Calculated properties

* Si–N bond cleavage in SiF₃-NHBH₂ (a cluster model of SiBN) by H₃PO₄ in aqueous solution, 3 further explicit waters, etchant at 1 mol/L, associative path: r2SCAN-D4/SMD//B3LYP-D4 (remark: this method missed its lab check; in ωB97M-V/SMD it lies below a neighboring minimum, so is no barrier from that side) Gibbs free energy change from the isolated reactants to transition state 3 (silicon–nitrogen bond scission) at 25 °C 24.2 kJ/mol
* 4H-SiC, Mg atom occupying a Si lattice site paired with a B atom occupying a Si lattice site (Mg_Si–B_Si), 4H polytype, charge -2, C1 symmetry, local vibrational mode: the highest of 3, mostly of atoms other than the defect's B, in a phonon gap: PBEsol at r2SCAN's lattice (remark: its lab check passed, but had no case like this) harmonic vibrational frequency 706 cm^-1
* MgF₂(110) slab, ligand transfer F* + AlCl2(CH3) → Cl* + AlFCl(CH3), which hands Cl to a top Mg atom (originally bonded to 5 F), 1.58 nm² cell: ωB97M-V//r2SCAN+rVV10 (remark: r2SCAN+rVV10 missed its lab check on barriers; no saddle was found; the ligand ends on another atom) forward activation barrier starting from the adsorbed reactant 2.38 eV
* wurtzite GaN (P63mc), B on Ga's site next to Be on Ga's site, charge 0, spin 1/2, about Cs symmetry, nucleus: Ga with 4 N at 1.95 Å, 4.5 Å from the atom with the most spin, mean of 2 alike: DD-PBE0 on HSE06 geometries ⁶⁹Ga quadrupole coupling constant 1.85 MHz, integrated spin magnetization in the atom's Voronoi volume 0.000 electrons
* α-cristobalite SiO2(101) with 4.9 single silanols per nm², reaction O-BMe2* + NH3 → O-BMe(NH2)* + CH4 (co-reactant's ligand exchange; following O-H* + BMe3 → O-BMe2* + CH4; the grafted B is bonded to one O of the surface), 1.63 nm² cell: r2SCAN+rVV10 (remark: not checked against measurements) initial-state adsorption energy ΔE_ads (negative if energetically favourable) -0.98 eV, energy of reaction ΔE_r (reactants and products both separated) -1.28 eV, reaction energy from separated reactants to separated products at the most favorable site found -1.41 eV, energy change on going from infinitely separated reactants to surface-bound products, before any desorb -1.47 eV, gaseous product desorption energy 0.19 eV
* zinc-blende ZnS, S-site vacancy paired with a Na atom occupying a Zn lattice site (V_S–Na_Zn), charge +1, atom: Na with 3 S at 2.63 Å, part of the defect: r2SCAN ΔSCF (remark: such values missed their lab check, which had only other elements) Na 1s XPS chemical shift vs. Na on the Zn site (q = -1) 2.48 eV, initial-state contribution to the Na 1s core-level shift relative to substitutional Na on the Zn site in charge state -1 2.20 eV, final-state relaxation contribution to the Na 1s BE shift (reference: Na on the Zn sublattice at charge -1) 0.28 eV
* surface step Rh(CH₂CHCH₂)(CO)₂* → Rh(CH₂CHCH)(CO)₂* + H* on the Si-terminated (011) facet of MnP-structured RhSi (axis convention b < a < c) at 12.6 Si/nm² precoverage, 1.58 nm² cell: optB88-vdW//rev-vdW-DF2 (remark: the same calculation in rev-vdW-DF2 missed its lab check on clean surfaces' barriers; the surface itself rearranges; the search may have missed a lower arrangement of the layer) transition-state energy referenced to the vapour-phase reactant -0.76 eV
* the reaction CHCHCHCHCCH* → CHCHCHCH* + CHC* on Hf/N-terminated HfN(100): RPBE//rev-vdW-DF2 (remark: a much lower path may exist) energy barrier for the surface reaction from the adsorbed initial state 1.20 eV